Simulation summary

When Ru₂SrPbO₆ (P4mm, No. 99) (fixed PbSrSn₂O₆ cell) is calculated with PBE (remark: doubtful), the largest spin moment on one atom is 1.133 μB.